First-principles data

With DFT-r2SCAN, we obtain for Bi on N's site in NbN [P-6m2] a QTAIM atomic charge q(Bi) of -0.59 e, a Bi site moment, m(Bi) of 0 Bohr magnetons, a trace of the relaxation volume tensor of 24.3 Å³, a shortest bismuth-niobium distance of 2.48 angstrom and a shortest bismuth-nitrogen distance of 2.97 angstrom.